Simulation summary

r2SCAN+U run on orthorhombic MgNiFeO₄ [#74] finished: formation energy from the elements = -1.73 eV atom⁻¹